Relaxed structures from a DFT study of C on Ge's site next to S on Ge's site in Ge (Fd-3m)

They can include metastable forms and reference structures, such as a clean host or a free molecule. Learned potentials proposed many of the starting structures, and made any amorphous part.

A periodic cell (CGe254S, charge +1, net moment 1 μB), relaxed in HSE06:
256
Lattice="-11.372 11.372 11.372 11.372 -11.372 11.372 11.372 11.372 -11.372" pbc="T T T"
Ge 8.535 8.539 -8.533
Ge 7.172 12.803 -7.172
Ge 7.108 7.114 -7.11
Ge 9.954 9.956 -7.113
Ge 8.527 5.688 -5.688
Ge 5.684 8.528 -5.685
Ge 11.373 8.532 -5.688
Ge 8.535 11.376 -5.695
Ge 5.728 14.213 -5.724
Ge 7.106 4.263 -4.264
Ge 4.264 7.101 -4.258
Ge 9.948 7.109 -4.266
Ge 15.607 7.124 -4.281
Ge 12.785 9.95 -4.256
Ge 7.108 9.953 -4.271
Ge 4.289 12.793 -4.288
Ge 17.011 5.704 -2.861
Ge 2.859 14.213 -2.859
Ge 5.691 5.684 -2.841
Ge 11.37 5.687 -2.843
Ge 8.527 8.531 -2.845
Ge 14.202 8.533 -2.836
Ge 5.676 11.357 -2.846
Ge 11.366 11.375 -2.839
Ge 8.525 14.211 -2.842
Ge 2.759 2.837 -2.715
Ge 7.107 1.423 -1.422
Ge 18.523 1.458 -1.389
Ge 4.273 4.262 -1.419
Ge 9.949 4.265 -1.422
Ge 15.625 4.265 -1.422
Ge 7.106 7.107 -1.42
Ge 12.788 7.106 -1.416
Ge 4.245 9.928 -1.42
Ge 9.947 9.949 -1.419
Ge 1.431 12.797 -1.426
Ge 7.1 12.782 -1.423
Ge 4.266 15.634 -1.424
Ge 1.42 18.48 -1.422
Ge 1.307 1.535 -1.121
Ge 2.854 -0.011 0.044
Ge 14.218 -0.001 -0.001
Ge 20.028 0.084 0.006
Ge 5.686 2.835 0.008
Ge 11.373 2.845 -0.002
Ge 17.049 2.845 -0.002
Ge 2.759 5.558 0.006
Ge 8.53 5.69 0.004
Ge 14.21 5.687 0.006
Ge 5.647 8.486 0.003
Ge 11.368 8.53 0.005
Ge 2.843 11.369 -0.001
Ge 8.513 11.356 0.002
Ge 5.685 14.21 -0.003
Ge 2.84 17.054 -0.006
Ge 0.008 19.9 0.008
C 0.371 2.472 0.371
Ge -1.122 1.535 1.308
Ge 1.308 3.964 1.308
Ge 12.796 -1.424 1.423
Ge 18.544 -1.357 1.412
Ge 4.29 1.399 1.444
Ge 9.95 1.425 1.419
Ge 15.636 1.419 1.424
Ge 7.107 4.265 1.421
Ge 12.79 4.269 1.431
Ge 4.199 7.042 1.412
Ge 9.949 7.115 1.433
Ge 7.084 9.926 1.422
Ge 1.423 9.951 1.424
Ge -1.426 12.797 1.431
Ge 4.266 12.79 1.423
Ge 9.946 12.784 1.419
Ge 1.418 15.636 1.419
Ge 7.109 15.631 1.416
Ge -1.423 18.48 1.421
Ge 4.265 18.471 1.414
Ge 1.444 21.296 1.444
Ge 14.224 -2.841 2.846
Ge 11.376 0.005 2.838
Ge 17.077 0.008 2.835
Ge -2.716 2.837 2.759
Ge 8.533 2.849 2.841
Ge 14.218 2.844 2.844
Ge 0.006 5.558 2.759
Ge 5.676 5.68 2.839
Ge 2.834 8.51 2.835
Ge -0.001 11.369 2.844
Ge 5.683 11.363 2.846
Ge 2.837 14.21 2.838
Ge 8.528 14.209 2.838
Ge -0.006 17.054 2.841
Ge 5.682 17.051 2.83
Ge 0.043 -0.011 2.855
Ge 5.711 -0.013 2.857
Ge 2.854 2.8 2.855
Ge 11.374 5.702 2.859
Ge 8.525 8.538 2.858
Ge -2.859 14.213 2.859
Ge 2.856 19.876 2.857
Ge 15.659 4.263 4.246
Ge 1.412 7.042 4.2
Ge -1.421 9.928 4.246
Ge 12.794 -4.268 4.268
Ge 4.265 -1.423 4.266
Ge 9.947 -1.412 4.255
Ge 15.649 -1.417 4.26
Ge 1.444 1.399 4.291
Ge 7.115 1.43 4.266
Ge 12.796 1.42 4.267
Ge -1.42 4.262 4.273
Ge 4.259 4.261 4.259
Ge 9.952 4.268 4.266
Ge -4.259 7.101 4.264
Ge 7.101 7.107 4.262
Ge 12.794 7.131 4.289
Ge 4.26 9.938 4.26
Ge 9.951 9.969 4.287
Ge -4.288 12.793 4.289
Ge 1.422 12.79 4.267
Ge 7.11 12.792 4.268
Ge -1.425 15.634 4.267
Ge 4.255 15.64 4.255
Ge 1.413 18.471 4.266
Ge 0.002 8.486 5.648
Ge 14.188 -5.689 5.722
Ge 5.683 -2.84 5.683
Ge 11.378 -2.828 5.672
Ge 2.856 -0.013 5.711
Ge 8.536 0.013 5.683
Ge 14.224 -0.003 5.684
Ge 0.008 2.835 5.687
Ge 5.683 2.842 5.683
Ge 11.376 2.846 5.685
Ge -2.841 5.684 5.691
Ge 2.838 5.68 5.677
Ge 8.527 5.688 5.684
Ge 14.23 5.689 5.677
Ge -5.686 8.528 5.685
Ge 5.686 8.53 5.687
Ge 11.374 8.567 5.729
Ge -2.847 11.357 5.677
Ge 2.845 11.363 5.684
Ge 8.531 11.398 5.722
Ge -5.725 14.213 5.729
Ge -0.004 14.21 5.685
Ge 5.671 14.209 5.672
Ge 2.83 17.051 5.683
Ge 7.059 -7.045 7.06
Ge 9.888 -4.216 7.06
Ge 7.091 -1.392 7.091
Ge 12.794 -1.425 7.111
Ge -1.423 1.423 7.108
Ge 4.265 1.43 7.116
Ge 9.955 1.427 7.11
Ge -4.264 4.263 7.107
Ge 1.42 4.265 7.108
Ge 7.105 4.267 7.106
Ge 12.804 4.266 7.101
Ge -7.11 7.114 7.108
Ge -1.421 7.107 7.107
Ge 4.262 7.107 7.101
Ge 9.951 7.108 7.109
Ge 1.422 9.926 7.084
Ge -4.271 9.953 7.108
Ge 7.113 9.951 7.114
Ge -1.423 12.782 7.101
Ge 4.267 12.792 7.111
Ge 1.416 15.631 7.109
Ge 12.757 -7.14 7.152
Ge -7.173 12.803 7.173
Ge 8.475 -8.454 8.475
Ge 11.297 -5.632 8.475
Ge 14.188 -2.879 8.532
Ge 8.511 -2.797 8.512
Ge 5.682 0.013 8.536
Ge 11.378 0.005 8.528
Ge 2.84 2.849 8.533
Ge 8.528 2.845 8.529
Ge -5.689 5.688 8.527
Ge 0.004 5.69 8.53
Ge 5.683 5.688 8.527
Ge 11.376 5.685 8.526
Ge -8.533 8.539 8.536
Ge -2.845 8.531 8.527
Ge 2.858 8.538 8.526
Ge 8.531 8.524 8.531
Ge -5.696 11.376 8.536
Ge 0.002 11.356 8.513
Ge 5.721 11.398 8.532
Ge -2.842 14.211 8.526
Ge 2.838 14.209 8.528
S 9.82 -6.977 9.82
Ge 7.059 -4.216 9.888
Ge 4.255 -1.412 9.947
Ge 9.949 -1.41 9.95
Ge -1.422 4.265 9.949
Ge -4.267 7.109 9.948
Ge 1.432 7.115 9.949
Ge -1.42 9.949 9.948
Ge 1.418 12.784 9.946
Ge 12.757 -4.309 9.983
Ge 1.418 1.425 9.951
Ge 7.109 1.427 9.956
Ge 4.266 4.268 9.953
Ge 9.95 4.266 9.95
Ge 7.108 7.108 9.952
Ge 9.953 9.942 9.953
Ge -7.113 9.956 9.954
Ge 4.287 9.969 9.952
Ge 8.475 -5.632 11.297
Ge 5.671 -2.828 11.378
Ge 11.369 -2.834 11.37
Ge 2.837 0.005 11.377
Ge 8.528 0.005 11.378
Ge -0.002 2.845 11.374
Ge 5.685 2.846 11.377
Ge 11.37 2.842 11.37
Ge -2.844 5.687 11.37
Ge 2.859 5.702 11.374
Ge 8.525 5.685 11.376
Ge -5.689 8.532 11.374
Ge 0.004 8.53 11.369
Ge 5.728 8.567 11.375
Ge -2.839 11.375 11.366
Ge 7.151 -7.14 12.757
Ge 4.267 -4.268 12.795
Ge 9.982 -4.309 12.757
Ge 1.422 -1.424 12.797
Ge 7.11 -1.425 12.795
Ge 4.266 1.42 12.797
Ge 1.431 4.269 12.791
Ge 7.1 4.266 12.805
Ge -1.417 7.106 12.788
Ge 4.289 7.131 12.794
Ge -4.256 9.949 12.786
Ge 5.721 -5.689 14.189
Ge 8.531 -2.879 14.189
Ge 2.845 -2.841 14.224
Ge -0.001 0 14.218
Ge 5.683 -0.003 14.224
Ge 2.843 2.844 14.218
Ge 0.005 5.687 14.21
Ge 5.676 5.689 14.23
Ge -2.836 8.533 14.202
Ge 4.26 -1.417 15.649
Ge 1.423 1.419 15.636
Ge -1.423 4.265 15.626
Ge -4.281 7.124 15.607
Ge 4.245 4.263 15.659
Ge -0.002 2.845 17.049
Ge -2.861 5.704 17.012
Ge 2.834 0.008 17.077
Ge 1.412 -1.357 18.545
Ge -1.39 1.458 18.524
Ge 0.006 0.084 20.029

A periodic cell (CGe254S), relaxed in HSE06:
256
Lattice="-11.372 11.372 11.372 11.372 -11.372 11.372 11.372 11.372 -11.372" pbc="T T T"
Ge 12.787 9.951 -9.947
Ge 8.52 8.554 -8.52
Ge 11.36 11.38 -8.53
Ge 7.108 7.112 -7.108
Ge 12.769 7.133 -7.108
Ge 9.88 10.026 -7.095
Ge 6.966 13.136 -6.966
C 6.047 14.576 -6.047
Ge 8.528 5.692 -5.685
Ge 14.199 5.703 -5.688
Ge 5.681 8.525 -5.682
Ge 11.332 8.577 -5.693
Ge 8.427 11.512 -5.703
Ge 6.966 15.495 -4.608
Ge 7.117 4.262 -4.26
Ge 12.786 4.276 -4.262
Ge 18.477 4.263 -4.262
Ge 4.263 7.097 -4.263
Ge 9.931 7.134 -4.267
Ge 7.07 10 -4.295
Ge 9.946 12.795 -4.266
Ge 4.266 18.475 -4.266
S 4.119 12.648 -4.12
Ge 8.426 14.232 -2.983
Ge 5.703 16.956 -2.983
Ge 8.545 2.845 -2.827
Ge 14.213 2.849 -2.841
Ge 5.691 5.682 -2.841
Ge 11.361 5.704 -2.841
Ge 17.051 5.683 -2.843
Ge 2.822 8.48 -2.823
Ge 14.212 8.529 -2.842
Ge 8.5 8.568 -2.846
Ge 5.604 11.314 -2.785
Ge 2.784 14.134 -2.785
Ge 7.07 12.824 -1.471
Ge 4.294 15.6 -1.471
Ge 7.119 1.419 -1.415
Ge 12.795 1.423 -1.419
Ge 18.477 1.423 -1.415
Ge 4.269 4.259 -1.423
Ge 9.976 4.265 -1.398
Ge 15.638 4.262 -1.414
Ge 1.403 7.076 -1.403
Ge 7.11 7.111 -1.424
Ge 12.794 7.104 -1.415
Ge 4.201 9.899 -1.371
Ge 9.951 9.958 -1.429
Ge 1.37 12.73 -1.37
Ge 1.428 18.48 -1.429
Ge 2.842 -0.003 0
Ge 8.546 -0.002 0.011
Ge 14.221 0.007 -0.001
Ge 19.902 0.008 0.011
Ge 0.005 2.842 -0.005
Ge 5.691 2.839 0.001
Ge 11.42 2.85 0.04
Ge 17.068 2.853 0.013
Ge 2.848 5.672 0.006
Ge 8.539 5.689 0.003
Ge 14.223 5.687 0.011
Ge -0.007 8.522 0.007
Ge 5.691 8.513 0.016
Ge 11.37 8.53 -0.001
Ge 2.822 11.352 0.048
Ge 8.5 11.376 -0.039
Ge -0.016 14.221 0.016
Ge 5.681 14.21 0.004
Ge 2.846 17.029 -0.039
Ge 0.001 19.899 -0.001
Ge 12.8 -1.414 1.421
Ge -1.42 1.434 1.419
Ge 4.265 1.419 1.42
Ge 9.977 1.424 1.44
Ge 15.638 1.423 1.425
Ge 1.426 4.257 1.422
Ge 7.112 4.265 1.42
Ge -1.425 7.105 1.424
Ge 4.262 7.098 1.431
Ge 9.966 7.101 1.428
Ge 12.794 9.944 1.425
Ge 7.11 9.953 1.418
Ge -1.432 12.791 1.431
Ge 4.263 12.792 1.432
Ge 9.931 12.796 1.395
Ge 1.424 15.639 1.418
Ge -1.428 18.495 1.428
Ge 4.267 18.46 1.395
Ge 18.467 -1.347 1.491
Ge 12.868 4.252 1.491
Ge 1.403 9.932 1.453
Ge 5.688 -0.016 2.826
Ge 2.843 2.837 2.846
Ge 8.535 2.842 2.844
Ge -2.842 2.855 2.841
Ge 0.015 5.691 2.838
Ge 5.69 5.68 2.849
Ge -2.838 8.544 2.838
Ge 8.539 8.526 2.84
Ge 14.223 8.518 2.842
Ge 5.691 11.37 2.847
Ge 11.361 11.37 2.826
Ge -2.849 14.22 2.849
Ge 2.841 14.22 2.847
Ge -0.003 17.068 2.84
Ge 2.841 19.89 2.826
Ge 14.218 -2.804 2.871
Ge 11.41 0.003 2.871
Ge 17.075 0.14 2.945
Ge 14.355 2.86 2.945
Ge 11.397 5.677 2.852
Ge 2.848 8.523 2.857
Ge -0.007 11.377 2.857
Ge -1.419 4.286 4.243
Ge -4.244 7.11 4.243
Ge 12.796 -4.261 4.262
Ge 4.262 -1.428 4.253
Ge 9.954 -1.419 4.262
Ge 15.666 -1.373 4.301
Ge 1.414 1.423 4.267
Ge 7.105 1.417 4.255
Ge 12.842 1.452 4.301
Ge 4.262 4.263 4.266
Ge 9.955 4.265 4.264
Ge 12.868 7.038 4.277
Ge 1.426 7.107 4.272
Ge 7.112 7.109 4.264
Ge 9.976 9.927 4.264
Ge -1.423 9.955 4.272
Ge 4.269 9.952 4.27
Ge -4.267 12.792 4.266
Ge 1.422 12.798 4.27
Ge 7.117 12.789 4.267
Ge -1.42 15.641 4.264
Ge 4.26 15.646 4.267
Ge 15.979 4.123 4.406
Ge 11.356 -2.859 5.68
Ge 5.682 -2.844 5.681
Ge 2.841 -0.002 5.68
Ge 8.524 -0.002 5.68
Ge 5.687 2.844 5.685
Ge 11.368 2.838 5.691
Ge -0.013 2.853 5.676
Ge 14.355 5.584 5.669
Ge -2.841 5.688 5.674
Ge 2.843 5.683 5.692
Ge 8.535 5.685 5.687
Ge -5.676 8.516 5.676
Ge 0.005 8.534 5.687
Ge 5.691 8.528 5.69
Ge 11.42 8.489 5.679
Ge -2.846 11.372 5.692
Ge 2.848 11.377 5.689
Ge 8.545 11.356 5.684
Ge -5.686 14.216 5.685
Ge -0.002 14.22 5.69
Ge 5.686 14.216 5.685
Ge 14.156 -0.058 5.767
Ge 4.261 -4.264 7.107
Ge 9.94 -4.274 7.11
Ge 1.419 -1.419 7.106
Ge 7.102 -1.42 7.103
Ge 4.261 1.425 7.104
Ge 9.94 1.42 7.109
Ge 12.842 4.228 7.077
Ge 1.414 4.262 7.106
Ge 7.105 4.274 7.112
Ge -1.42 7.11 7.095
Ge 4.265 7.109 7.11
Ge 9.977 7.088 7.105
Ge -4.267 9.944 7.106
Ge 7.119 9.944 7.11
Ge 1.426 9.955 7.109
Ge -7.104 12.791 7.104
Ge -1.421 12.794 7.11
Ge 4.268 12.797 7.11
Ge 12.742 -1.473 7.171
Ge 11.365 -5.7 8.523
Ge 8.514 -2.849 8.524
Ge 0.001 0.007 8.522
Ge 5.683 0.005 8.524
Ge 11.323 -0.02 8.549
Ge 2.841 2.849 8.531
Ge 8.524 2.848 8.531
Ge -0.012 5.687 8.521
Ge 5.688 5.703 8.545
Ge 11.411 5.657 8.526
Ge -8.523 8.53 8.522
Ge -2.843 8.518 8.521
Ge 2.842 8.528 8.532
Ge 8.546 8.518 8.531
Ge -5.68 11.37 8.531
Ge -0.001 11.371 8.532
Ge 5.692 11.37 8.531
Ge 11.371 11.369 8.53
Ge -8.524 14.212 8.524
Ge 8.526 14.209 8.529
Ge 9.949 -7.115 9.946
Ge 7.1 -4.265 9.946
Ge 4.263 -1.417 9.946
Ge 1.419 1.423 9.948
Ge 7.102 1.426 9.949
Ge -1.492 4.252 9.875
Ge 9.954 4.267 9.948
Ge -4.277 7.038 9.875
Ge 1.414 7.104 9.95
Ge -7.107 9.948 9.948
Ge -1.425 9.944 9.95
Ge -9.946 12.792 9.946
Ge 9.919 -1.44 9.969
Ge 4.262 4.276 9.957
Ge 7.108 7.133 9.974
Ge 4.265 9.952 9.953
Ge 9.947 9.951 9.957
Ge -0.04 2.85 11.324
Ge -2.852 5.677 11.347
Ge -5.679 8.489 11.324
Ge 8.534 -5.681 11.357
Ge 5.685 -2.838 11.367
Ge 2.84 -0.001 11.373
Ge 8.514 0.005 11.378
Ge 5.682 2.848 11.373
Ge 2.841 5.703 11.383
Ge 8.532 5.696 11.375
Ge 0.001 8.53 11.374
Ge 5.693 8.577 11.412
Ge 7.128 -7.086 12.791
Ge 4.276 -4.262 12.791
Ge 7.1 -1.417 12.794
Ge 4.261 1.422 12.793
Ge -4.264 4.265 12.789
Ge 1.397 4.265 12.768
Ge 7.108 4.269 12.792
Ge -1.428 7.101 12.778
Ge 4.267 7.134 12.812
Ge -4.264 9.927 12.768
Ge 5.697 -5.684 14.213
Ge 5.679 0 14.218
Ge -2.844 2.842 14.209
Ge 2.827 2.845 14.198
Ge -5.687 5.685 14.209
Ge -0.003 5.689 14.205
Ge 5.685 5.692 14.216
Ge -2.84 8.526 14.205
Ge 4.266 -1.429 15.639
Ge 1.414 1.419 15.625
Ge -1.421 4.265 15.632
Ge 4.26 4.262 15.627
Ge -4.265 7.109 15.632
Ge 2.841 -0.002 17.052
Ge -0.002 2.839 17.053
Ge -2.849 5.68 17.053
Ge 2.841 5.682 17.053
Ge 1.423 -1.424 18.478
Ge -1.421 1.419 18.479
Ge 1.422 4.259 18.475

A periodic cell (CGe254S, charge +1, net moment 1 μB), relaxed in r2SCAN:
256
Lattice="-11.352 11.352 11.352 11.352 -11.352 11.352 11.352 11.352 -11.352" pbc="T T T"
Ge 8.52 8.523 -8.518
Ge 7.159 12.78 -7.159
Ge 9.936 9.938 -7.1
Ge 8.512 5.678 -5.679
Ge 5.674 8.513 -5.676
Ge 11.353 8.516 -5.679
Ge 8.52 11.356 -5.685
Ge 5.718 14.187 -5.714
Ge 7.094 4.256 -4.257
Ge 4.257 7.089 -4.251
Ge 9.93 7.096 -4.259
Ge 15.58 7.111 -4.273
Ge 7.095 9.935 -4.263
Ge 4.281 12.77 -4.28
Ge 12.762 9.932 -4.249
Ge 16.982 5.693 -2.855
Ge 2.853 14.188 -2.854
Ge 5.681 5.674 -2.836
Ge 11.35 5.676 -2.839
Ge 8.512 8.516 -2.84
Ge 14.177 8.517 -2.831
Ge 5.667 11.337 -2.841
Ge 11.345 11.354 -2.834
Ge 8.51 14.186 -2.837
Ge 2.755 2.833 -2.713
Ge 7.094 1.42 -1.42
Ge 18.489 1.454 -1.388
Ge 4.265 4.255 -1.417
Ge 9.931 4.257 -1.42
Ge 15.598 4.258 -1.42
Ge 7.094 7.094 -1.418
Ge 12.765 7.093 -1.414
Ge 4.238 9.911 -1.418
Ge 9.93 9.931 -1.417
Ge 1.428 12.774 -1.423
Ge 7.088 12.76 -1.42
Ge 4.258 15.606 -1.422
Ge 1.303 1.534 -1.122
Ge 2.848 -0.011 0.041
Ge 14.193 -0.001 -0.001
Ge 19.991 0.082 0.005
Ge 5.676 2.83 0.008
Ge 11.353 2.839 -0.002
Ge 17.019 2.84 -0.002
Ge 2.755 5.55 0.005
Ge 8.515 5.679 0.004
Ge 14.185 5.676 0.006
Ge 5.638 8.471 0.002
Ge 11.348 8.515 0.005
Ge 2.838 11.349 -0.001
Ge 8.498 11.336 0.002
Ge 5.675 14.185 -0.003
Ge 2.835 17.024 -0.006
Ge 0.007 19.865 0.008
C 0.371 2.466 0.371
Ge -1.123 1.534 1.304
Ge 1.303 3.96 1.304
Ge 12.773 -1.421 1.42
Ge 18.511 -1.355 1.41
Ge 4.281 1.397 1.441
Ge 9.933 1.422 1.416
Ge 15.608 1.417 1.421
Ge 7.094 4.258 1.418
Ge 12.768 4.261 1.428
Ge 4.193 7.03 1.41
Ge 9.931 7.102 1.43
Ge 1.421 9.933 1.421
Ge 7.071 9.909 1.419
Ge -1.424 12.774 1.428
Ge 4.259 12.768 1.42
Ge 9.928 12.761 1.416
Ge 1.416 15.609 1.416
Ge 7.096 15.604 1.414
Ge 4.257 18.439 1.411
Ge 1.44 21.26 1.44
Ge 14.198 -2.836 2.841
Ge 0.041 -0.011 2.849
Ge 11.356 0.005 2.833
Ge 17.046 0.008 2.83
Ge -2.713 2.833 2.755
Ge 2.848 2.797 2.849
Ge 8.518 2.844 2.835
Ge 14.193 2.839 2.838
Ge 0.005 5.55 2.755
Ge 5.666 5.67 2.834
Ge 2.829 8.495 2.83
Ge -0.001 11.349 2.838
Ge 5.673 11.343 2.841
Ge 2.832 14.185 2.833
Ge 8.513 14.184 2.833
Ge -0.007 17.024 2.835
Ge 5.672 17.021 2.825
Ge 5.7 -0.013 2.851
Ge 11.353 5.691 2.854
Ge 8.51 8.523 2.853
Ge -2.854 14.188 2.854
Ge 2.85 19.841 2.851
Ge 9.929 -1.41 4.248
Ge 15.631 4.255 4.239
Ge 1.41 7.03 4.193
Ge -1.418 9.911 4.239
Ge 4.247 15.612 4.248
Ge 12.772 -4.26 4.26
Ge 18.447 -4.251 4.255
Ge 4.257 -1.42 4.258
Ge 15.621 -1.415 4.252
Ge 1.44 1.397 4.281
Ge 7.103 1.427 4.258
Ge 12.773 1.418 4.259
Ge -1.418 4.255 4.265
Ge 4.252 4.254 4.252
Ge 9.935 4.26 4.259
Ge -4.251 7.089 4.257
Ge 7.088 7.094 4.255
Ge 12.771 7.118 4.281
Ge 4.252 9.92 4.252
Ge 9.934 9.951 4.279
Ge -4.281 12.77 4.281
Ge 1.42 12.768 4.259
Ge 7.098 12.769 4.26
Ge -1.422 15.606 4.259
Ge 1.41 18.439 4.258
Ge 0.002 8.471 5.638
Ge 14.164 -5.678 5.711
Ge 5.673 -2.835 5.673
Ge 11.358 -2.824 5.662
Ge 2.85 -0.013 5.7
Ge 8.52 0.012 5.672
Ge 14.198 -0.003 5.674
Ge 0.007 2.83 5.677
Ge 5.673 2.836 5.673
Ge 11.356 2.841 5.675
Ge -2.836 5.674 5.682
Ge 2.834 5.67 5.667
Ge 8.512 5.677 5.673
Ge 14.204 5.679 5.667
Ge -5.676 8.513 5.675
Ge 5.676 8.515 5.676
Ge 11.354 8.551 5.718
Ge -2.842 11.337 5.667
Ge 2.84 11.343 5.674
Ge 8.516 11.377 5.711
Ge -5.714 14.187 5.718
Ge -0.004 14.185 5.675
Ge 5.661 14.183 5.662
Ge 2.825 17.021 5.672
Ge 7.048 -7.034 7.048
Ge 9.872 -4.21 7.048
Ge 12.735 -7.126 7.138
Ge 7.078 -1.39 7.079
Ge 12.772 -1.422 7.098
Ge -1.42 1.42 7.095
Ge 4.257 1.427 7.103
Ge 9.938 1.424 7.097
Ge -4.257 4.256 7.094
Ge 1.418 4.258 7.095
Ge 7.093 4.259 7.093
Ge 12.782 4.258 7.088
Ge -1.418 7.094 7.094
Ge 4.254 7.094 7.089
Ge 9.934 7.095 7.095
Ge -4.264 9.935 7.095
Ge 1.419 9.909 7.072
Ge 7.1 9.932 7.101
Ge -1.421 12.76 7.088
Ge 4.26 12.769 7.098
Ge 1.413 15.604 7.097
Ge -7.159 12.78 7.159
Ge 8.459 -8.444 8.46
Ge 11.281 -5.622 8.46
Ge 14.164 -2.873 8.516
Ge 8.496 -2.793 8.497
Ge 5.672 0.012 8.521
Ge 11.357 0.005 8.513
Ge 2.835 2.844 8.518
Ge 8.513 2.839 8.513
Ge -5.679 5.678 8.512
Ge 0.004 5.679 8.515
Ge 5.673 5.677 8.512
Ge 11.356 5.675 8.51
Ge -8.518 8.523 8.52
Ge -2.84 8.516 8.512
Ge 2.852 8.523 8.511
Ge 8.516 8.508 8.516
Ge 0.001 11.336 8.498
Ge -5.686 11.356 8.52
Ge 5.71 11.377 8.516
Ge -2.837 14.186 8.51
Ge 2.833 14.184 8.513
S 9.816 -6.978 9.816
Ge 7.048 -4.21 9.872
Ge 4.247 -1.41 9.93
Ge 9.932 -1.408 9.932
Ge 1.416 1.422 9.933
Ge 7.096 1.424 9.938
Ge -1.42 4.257 9.932
Ge 4.258 4.26 9.935
Ge 9.932 4.258 9.932
Ge -4.259 7.096 9.931
Ge 1.43 7.102 9.932
Ge 7.095 7.095 9.934
Ge 12.77 7.095 9.932
Ge -7.1 9.938 9.936
Ge -1.417 9.931 9.93
Ge 9.934 9.924 9.935
Ge 4.279 9.951 9.934
Ge 1.416 12.761 9.929
Ge 12.735 -4.3 9.964
Ge 8.459 -5.622 11.281
Ge 0.004 8.515 11.349
Ge -2.834 11.354 11.346
Ge 5.661 -2.824 11.358
Ge 11.35 -2.83 11.35
Ge 2.832 0.005 11.356
Ge 8.513 0.005 11.358
Ge -0.002 2.839 11.353
Ge 5.675 2.841 11.357
Ge 11.35 2.836 11.35
Ge -2.839 5.676 11.35
Ge 2.853 5.691 11.354
Ge 8.51 5.675 11.356
Ge -5.679 8.516 11.354
Ge 5.718 8.551 11.354
Ge 7.137 -7.126 12.736
Ge 9.964 -4.3 12.736
Ge 4.26 -4.26 12.772
Ge 1.42 -1.421 12.774
Ge 7.098 -1.422 12.772
Ge 4.259 1.418 12.774
Ge 1.428 4.261 12.768
Ge 7.088 4.258 12.782
Ge -1.414 7.093 12.766
Ge 4.281 7.118 12.771
Ge 9.932 7.095 12.77
Ge -4.249 9.932 12.763
Ge 5.71 -5.678 14.165
Ge 8.516 -2.873 14.165
Ge 2.84 -2.836 14.199
Ge -0.001 -0.001 14.193
Ge 5.673 -0.003 14.199
Ge 2.838 2.839 14.193
Ge 0.005 5.676 14.185
Ge 5.667 5.679 14.204
Ge -2.832 8.517 14.177
Ge 4.252 -1.415 15.621
Ge 1.421 1.417 15.608
Ge -1.42 4.258 15.598
Ge 4.238 4.255 15.631
Ge -4.274 7.111 15.58
Ge 2.829 0.008 17.046
Ge -0.002 2.84 17.019
Ge -2.856 5.693 16.983
Ge 4.254 -4.251 18.447
Ge 1.41 -1.355 18.511
Ge -1.388 1.454 18.49
Ge 0.005 0.082 19.991
